Computed values

* beta-silicon carbide, Be<sub>C</sub>, charge state 0, 2 unpaired spins, defect concentration 1e20 cm⁻³, at 300 K in the relaxation time approximation: r2SCAN + T-matrix and Boltzmann transport (remark: this method missed its lab check; leaves out scattering by the defect's spin or reorientation; may not be converged in the phonon mesh) phonon frequency (below which 50% of the heat is carried) 1.9 THz, phonon mean free path (below which 50% of the heat is carried) 2800 nm
* β-gallium oxide (C2/m), F<sub>O</sub>, threefold-coordinated O site with two octahedral Ga neighbors, charge state +1, free-carrier scattering neglected, defect concentration 1×10²⁰ cm⁻³, 300 K, RTA: HSE06 (partly with r2SCAN force constants) + T-matrix and Boltzmann transport (remark: the same calculation in r2SCAN missed its lab check on dopants that give free carriers; the defect's scattering is probably a little low) phonon frequency (below which 50% of the heat is carried) 2.2 THz, phonon mean free path (below which 50% of the heat is carried) 77 nm
* indium gallium zinc oxide (ZnInGaO<sub>4</sub>) (R3m), As<sub>Ga</sub>, RTA, T = 300 K, defect concentration 1×10²⁰ cm⁻³, charge state 0, ordered model: r2SCAN + T-matrix and Boltzmann transport (remark: this method missed its lab check; the real, disordered material conducts heat much less well; rough, as an atom is too loosely held to be harmonic) phonon frequency (below which 50% of the heat is carried) 1.3 THz, phonon mean free path (below which 50% of the heat is carried) 250 nm
* wurtzite aluminum nitride (P6<sub>3</sub>mc), B<sub>i</sub>, BTE-RTA, T = 300 K, q = +1, n<sub>def</sub> = 1e20 cm⁻³, carrier-phonon scattering not included: HSE06 (partly with r2SCAN force constants) + T-matrix and Boltzmann transport (remark: the same calculation in r2SCAN missed its lab check on dopants that give free carriers; the defect's scattering is probably a little low) phonon frequency (below which 50% of the heat is carried) 3.1 THz, phonon mean free path (below which 50% of the heat is carried) 660 nm
* C (Fd-3m), Te on C's site, charge +2, no free-carrier scattering, 1e20 defects/cm³, 300 K, relaxation-time approximation: PBEsol (partly with r2SCAN force constants) + T-matrix and Boltzmann transport (remark: the same calculation in r2SCAN missed its lab check on dopants that give free carriers; from a small supercell, whose images affect the defect strongly) phonon frequency (below which 50% of the heat is carried) 13 THz, phonon mean free path (below which 50% of the heat is carried) 110 nm